Computed values

Q: What does DFT (PBEsol) give for VWGe (space group P-62m, no. 189)?
A: The atomic volume is 15 A^3/atom.

Task: estimate the WC result for SrNi2Ga3 (space group P6/mmm).
Answer: formation enthalpy -0.4 eV per atom